Calculated properties

interstitial H near the interface of amorphous La2O3 on amorphous SiO2, 3.0 Å into the amorphous La2O3 from interface 2, bonded to 1 La + 1 O at charge +1, bonded to 3 La at charge -1 by DFT-r2SCAN (remark: one site in one model; the H stays a proton, with its electrons on the stack's own atoms; not converged with the cell's size; its depth differs with its charge; the same calculation in HSE06 missed its lab check) => effective correlation energy U_eff at charge state 0 -3.45 eV
the aqueous cleavage of the Hf-O bond of Hf(OH)2F-OHf(OH)3 (a cluster model of HfO2) by H3PO4, 3 further explicit waters, etchant at 1 mol/L, an alternative to the lowest path found, a path on which the metal first binds the new group by ωB97M-V/C-PCM//B3LYP-D4 (remark: this method missed its lab check; the metal has fewer neighbors than in many solids, so may react far more easily than its film; the metal may hold too few waters; ωB97M-V's barriers on metals are below measured ones; forms with a further bridge, which can be much lower, were left out) => ΔG‡ at 25 °C (maximum rise in G from the reactants or any prior minimum) 78.8 kJ/mol
amorphous Al2O3 layer between (001)-oriented TiN electrodes, interstitial H (3.6 Å into the electrode from the electrode's outer plane; nearest its centre are H at 0.0 Å, N at 1.0 Å and Ti at 1.9 Å) in a stack by PBEsol on r²SCAN geometries (remark: atoms' shifts narrowly missed their lab check; one small model of the interface; the stack has a lower, rebuilt form) => N 1s ΔBE due to the defect (initial state, single atom, r = 1.0 Å from the defect centre) 0.44 eV, defect-induced Ti 2p core-level binding energy shift (initial-state approximation, mean of 2 atoms at 1.9 Å from the defect centre, lower-valued of 2 groups there) -0.15 eV, defect-induced Ti 2p core-level binding energy shift (initial-state approximation, single atom at 1.9 Å from the defect centre, higher-valued of 2 groups there) -0.10 eV, defect-induced initial-state N 1s binding-energy shift averaged over 2 atoms 2.2 Å from the defect center 0.04 eV, N 1s ΔBE due to the defect (initial state, single atom, r = 2.3 Å from the defect centre) 0.06 eV, Ti 2p ΔBE due to the defect (initial state, single atom, r = 2.6 Å from the defect centre) 0.09 eV
α-cristobalite SiO2(101) with 4.9 single silanols per nm², band of the bend of OH bonded to In and Si (one mode per cell) at the reacting site before the step In-O-H* + HfCl4 → In-O-HfCl3* + HCl (earlier: InMe3 binds at O-H and loses Me as CH4, then H2O replaces the grafted group's Me with OH, releasing CH4 (twice)), 1.6 nm² cell by rev-vdW-DF2 (remark: such values missed their lab check in r2SCAN+rVV10) => harmonic vibrational frequency 1113 cm-1
hydrolysis of Si(OSiH3)2(OH)–OH (a cluster mimicking SiO2) at the Si–O bond promoted by H3PO4(aq), 3 additional explicit water molecules, 1 M etchant, associative mechanism by ωB97M-V/SMD//B3LYP-D4 (remark: this method missed its lab check) => ΔG‡ at 25 °C (maximum rise in G from the reactants or any prior minimum) 80.6 kJ/mol, log10 of the pseudo-first-order Eyring rate constant per bond in s⁻¹ at 25 °C and 1 mol/L etchant -1.3, log k_2 (Eyring, per bond, k_2 in M⁻¹ s⁻¹, 25 °C, infinite dilution) -1.3
H-covered Ge(100)-(2×1) at 1 ML (one H per dimer atom), reaction Ge-H* + ZrCl4 → Ge-Cl* + ZrHCl3 (ligand's swap with surface hydrogen), 1.28 nm² surface cell by transition-state theory on r²SCAN+rVV10 (remark: not checked against measurements; the products lie above the transition state) => log10 k_ads→TS (k in s⁻¹) at 300 °C 1.7, log10 k_ads→TS (k in s⁻¹) at 400 °C 3.3
SiMe3(NMe2) adsorbed on hydroxylated monoclinic ZrO2(001), with 7.5 bridging OH per nm², molecular adsorbate, areal density 0.93 nm⁻² by HSE06-D3//r²SCAN+rVV10 (remark: not checked against measurements) => adsorption energy (negative if bound) -1.06 eV
Ta2C (P-3m1), Cd diffusion via vacancies, substitutional on the Ta site, paired with V_Ta by DFT-r2SCAN (remark: this method missed its lab check) => activation energy of diffusion at a fixed vacancy concentration 2.91 eV
amorphous In-Ga-O with In:Ga = 1:2, O atom (neighbours Ga at 1.77 Å (which has 4 O), In at 2.13 Å (4 O), In at 2.14 Å (6 O); 2.95 Å from the defect) at an O vacancy (charge 0; the missing O was bonded to 3 Ga; nearest metals Ga at 1.5 Å, In at 2.2 Å, Ga at 2.8 Å, Ga at 2.9 Å and Ga at 3.4 Å) by r²SCAN with a full core hole (remark: such values missed their lab check; a learned potential made the glass) => O K-edge NEXAFS onset shift referenced to the same atom without the defect -0.23 eV, centre-of-gravity shift of the O K-edge absorption spectrum with respect to the same atom in the defect-free cell 0.14 eV
hydroxylated (0001) slab of wurtzite ZnO (bridging OH: 5.6 nm⁻²), surface O atom (bonded to H and 2 Zn; 0.3 Å above the adsorbate-free surface's top heavy atom) beside intact adsorbed PH3, adsorption density 0.92 nm⁻² by r²SCAN on r²SCAN+rVV10 geometries (remark: the slab has an unscreened polarization field; a bond of the surface opens) => Bader charge on O in the ground state -1.26 e, Bader charge on core-ionised O, counting the hole's positive charge -0.82 e
(Zn, Mo) co-doped monoclinic ZrO2 (P21/c) with 6.25% Zn and 6.25% Mo on the cation sites, σ = 0, single SQS configuration, Zr28Zn2Mo2O64 by r²SCAN+rVV10 => CN_eff(O) 3.3, average bond distance of O to its bonded neighbors 2.116 Å
gaseous V(NtBu)F3, name: (tert-butylimido)trifluorovanadium by r²SCAN-D4//ωB97X-D3(BJ) (remark: not checked against measurements; the double hybrid and the other functionals disagree; the ion is at best metastable) => ionization energy (adiabatic) 9.55 eV
ScF3(100) at its fivefold site, ligand transfer F* + Si(CH3)3(NMe2) → NMe2* + SiF(CH3)3, which hands NMe2 to a top Sc atom (originally bonded to 5 F), 1.62 nm² cell by r²SCAN+rVV10 => q_TS(Sc) of the reacting atom (Bader) 2.20 e, q_TS(F) of the reacting atom (Bader) -0.84 e, q_TS(Si) of the reacting atom (Bader) 2.92 e, q_TS(N) of the reacting atom (Bader) -1.21 e
2H-AlN, substitutional Zn impurity at the Al site neighboring a substitutional Zn impurity at the Al site (Zn_Al–Zn_Al), charge 0, spin 1, about Cs symmetry, nucleus: Al with 4 N at 1.87 to 1.90 Å, 4.38 Å from the atom with the most spin, mean of 2 alike by PBEsol on HSE06 geometries (remark: not a gapped ground state in this method; sensitive to the k-mesh; the isotropic part lacks core polarization) => isotropic ²⁷Al HFCC -7.37 MHz, ²⁷Al dipolar hyperfine coupling b (A_∥ = a_iso + 2b) 0.43 MHz
CoCp2 adsorbed on bare Cu2O(111), molecular adsorbate, areal density 0.81 nm⁻² by rev-vdW-DF2//r²SCAN+rVV10 (remark: not checked against measurements; partly dissociated, with a bond stretched by over 18%; a dense layer's value rather than a lone molecule's; the surface is metastable, as it has a lower form) => adsorption energy (negative if bound) -1.28 eV
RhAl (Pm-3m), Ca diffusion via vacancies, substitutional on the Rh site, paired with V_Rh by DFT-r2SCAN (remark: not checked against measurements; may not be converged with the cell's size) => binding energy of the solute–vacancy pair (positive values mean binding) 0.27 eV
the aqueous cleavage of the Si-N bond of Si(NH2)2(OH)-NH2 (a cluster model of silicon nitride) by H2PO4⁻, 3 further explicit waters, etchant at 1 mol/L, an alternative to the lowest path found, associative path by r²SCAN-D4/SMD//B3LYP-D4 (remark: this method missed its lab check; ωB97M-V's Si-N barriers are far below those from measured etch rates) => ΔG‡ at 25 °C (maximum rise in G from the reactants or any prior minimum) 33.2 kJ/mol
4H-SiC (P63mc), B on C's site next to a vacancy of Si, on the hexagonal site of Si and the quasi-cubic site of C, net spin 2 μB at charge -1 and 1 μB at charge -2 by DFT-HSE06 (remark: the same atoms are lower as another defect) => (-/2-) thermodynamic transition level above the valence band edge 2.36 eV, (-/2-) thermodynamic transition level below the conduction band edge 0.78 eV
reaction CoCp(CO)2* → CoCp(CO)* + CO* on Si-terminated CoSi2(111) precovered with 5.4 CH3 per nm², surface cell area 1.49 nm² by rev-vdW-DF2 (remark: this method missed its lab check on clean surfaces' barriers; the surface itself rearranges) => energy barrier for the surface reaction from the adsorbed initial state 0.23 eV, transition-state energy relative to the gas-phase reactant -0.97 eV, change in apparent activation energy relative to the clean surface, both measured from the gas phase -0.49 eV
OH/H-terminated Si(100)-(2×1) (one of each per dimer, all OH on the same side of the dimer row), C atom (in a molecule with no bond to the surface; bonded to 3 H and C; one of 3 alike) of intact adsorbed NEt3, adsorption density 0.85 nm⁻² by HSE06 ΔSCF on r²SCAN+rVV10 geometries (remark: not checked against measurements; the surface is metastable, as it has a lower form) => core-level C 1s binding-energy shift (relative to C bonded to 3 H and C in gaseous NEt3) -0.63 eV
N dangling bond (backed by two Si) with added CH3 near the interface of nitrided SiO2 on Si(001), 2.0 Å deep in a-SiO2, measured from interface 2 by DFT-r2SCAN (remark: one site in one model; this method missed its lab check) => bond length C-H (q = 0) 1.070 Å, harmonic C-H stretch wavenumber, charge state 0 3288 cm-1, anharmonic ν̃(C–H) stretch, charge state 0 3174 cm-1, harmonic ν(C-D) at q = 0 2414 cm-1, anharmonically corrected C-D stretch wavenumber for charge state 0 2352 cm-1
α-Al2O3 (R-3c), interstitial Fe, net spin 3 μB at charge +1 and 2 μB at charge 0 by DFT-r2SCAN (remark: such values missed their lab check) => Franck–Condon shift d_FC in charge state +1, from the geometry of charge state 0 1.22 eV, S (q = +1, from the q = 0 geometry) 15, 1D effective phonon energy ħΩ, charge +1, +1/0 CCD 75 meV, Franck–Condon shift d_FC in charge state 0, from the geometry of charge state +1 1.18 eV, S (q = 0, from the q = +1 geometry) 14, 1D effective phonon energy ħΩ, charge 0, +1/0 CCD 74 meV
amorphous Ga-Zn-O with Ga:Zn = 2:1, Ga atom (neighbours O at 1.88, 1.90, 1.98 and 2.01 Å; H at 1.65 Å; nearest metal Ga at 2.95 Å; 1.65 Å from the defect) at an O vacancy holding two H (charge +2; as one H on metal and a hydroxyl; the missing O was bonded to 2 Ga and 1 Zn; nearest metals Zn at 1.7 Å, Ga at 1.8 Å, Ga at 3.1 Å, Ga at 3.3 Å and Ga at 3.3 Å) by DFT-r2SCAN (remark: such values missed their lab check; a learned potential made the glass; includes a lasting rearrangement of the glass) => nuclear quadrupole coupling constant C_Q of ⁷¹Ga -11.3 MHz, η (EFG) 0.51
InGaAs2, recoiling As atom, CuAu-ordered zinc blende structure, bonded to 2 Ga and 2 In, 144-atom cell at 0 K, kicked about 3° off [-1-1-1], 2° from pointing at a bonded neighbour, on a line that passes 0.1 Å from the In atom 2.6 Å ahead, one trajectory after a recoil of 11.9 eV by r²SCAN molecular dynamics => potential energy relative to the perfect crystal at 62.01 fs 2.56 eV, potential energy relative to the perfect crystal at 91.34 fs 6.03 eV, potential energy relative to the perfect crystal at 134.36 fs 7.75 eV, potential energy relative to the perfect crystal at 201.86 fs 8.94 eV, potential energy relative to the perfect crystal at 306.86 fs 8.08 eV, potential energy relative to the perfect crystal at 451.32 fs 8.09 eV
Ga3AlP4 (P-43m), substitutional Pt impurity at the Ga site (Pt_Ga), ordered compound, μ_i set to the pure elements by DFT-HSE06 (remark: a hybrid suits this metal reservoir poorly; not checked against measurements) => formation energy with the Fermi level at midgap 1.90 eV, favored charge state for the Fermi level at the gap center -1 e, defect formation energy of the +1 charge state for E_F at the valence band edge 1.37 eV, defect formation energy of the 0 charge state for E_F at the valence band edge 1.90 eV, defect formation energy of the -1 charge state for E_F at the valence band edge 3.04 eV, defect formation energy of the -2 charge state for E_F at the valence band edge 4.54 eV
Sn in place of one Ni atom 5.2 Å below the ferromagnetic Ni(100) surface by RPBE on rescaled rev-vdW-DF2 geometries (remark: the same calculation in rev-vdW-DF2 missed its lab check on pure metals) => substitution energy of Sn for Ni, Sn from solid α-Sn, Ni returned to ferromagnetic solid Ni -0.05 eV
isolated slab with 6 metal-atom layers built from bulk antipolar Pbca Hf0.5Zr0.5O2 in the (001) orientation, indices on the 10.0×5.2×5.1 Å cell, Hf/Zr in alternate planes, no passivation, 2 Gd_Hf and 1 V_O per 53 Å² supercell, dopants in the top cation layer by r²SCAN+rVV10 (remark: not checked against measurements; includes a lasting rearrangement of the host) => average effective coordination number of Gd 5.15, mean Gd–ligand bond length 2.271 Å, average Bader charge on the gadolinium atoms 2.10 e, minimum Gd–Gd separation 4.13 Å, minimum distance r_min from Gd to the O vacancy site 2.36 Å, average bond vector change in regions remote from the dopants 0.02 Å
bare InAs(110), etch step CH2F2(g) → CH2F (on 1 As) + F (on 1 In) (CH2F2 breaking its C-F bond), 1.57 nm² cell by r²SCAN+rVV10 => outward dipole moment of the cell at the TS relative to the unreacted surface -0.13 e Å, change in the slab's outward dipole per simulation cell from the unreacted surface to the products before desorption -0.33 e Å
AlP (space group F-43m) doped with 7.6×10²⁰ cm⁻³ Be occupying 3.12% of the Al sublattice, neutral dopants arranged periodically, fixed undoped r2SCAN cell, without spin-orbit interaction by DFT-r2SCAN (remark: not checked against measurements) => cell volume times rms matrix element of the dopant potential between valence states separated by 0.57 Å⁻¹ and lying 0.15 eV from the band edge 29 eV Å³
tetragonal SrTiO3 (I4/mcm), Os on Ti's site, charge +1, spin 3/2, about C1 symmetry, nucleus: Ti with 6 O at 1.87 to 2.04 Å, 3.93 Å from the atom with the most spin, mean of 3 alike by DD-PBE0 on HSE06 geometries (remark: some of the distortion may be the host's own) => ∫(ρ↑ − ρ↓) dV over the atom's Voronoi cell 0.012 electrons
the third transition state in the aqueous cleavage of the Si-Si bond of Si(OH)2-Si on an edge of a ten-atom cage cut from silicon and capped with H, as on a (100) face (a cluster model of silicon) by water (helped by H3PO4), 3 further explicit waters, etchant at 1 mol/L, associative path; at this point: H transfer by ωB97M-V/SMD//B3LYP-D4 => IAO-derived charge of the silicon center 1.57 e, leaving-silicon IAO charge -0.30 e
a-InGaZnO (In:Ga:Zn = 1:3:2), O atom (neighbours Ga at 1.85 Å (which has 4 O), Ga at 1.90 Å (4 O), Zn at 1.92 Å (4 O); 2.28 Å from the defect) at an O vacancy (charge 0; the missing O was bonded to 1 In, 1 Ga and 2 Zn; nearest metals In at 1.5 Å, Zn at 1.8 Å, Ga at 2.0 Å, Zn at 2.5 Å and Ga at 3.6 Å), spectral broadening 1 eV, measured ZnO peak used as the energy calibration standard by LAK with a full core hole on r²SCAN geometries (remark: such values missed their lab check; a learned potential made the glass) => O K-edge absorption onset at a cross section of 0.25 Mb 532.22 eV, O K-edge XAS centroid (528–548 eV) 538.58 eV, O K-edge XAS peak position (1st of 3 peaks) 534.1 eV, energy position of oxygen K-edge XANES peak 2 of 3 535.4 eV, E_peak (O K-edge absorption, peak 3 of 3) 541.7 eV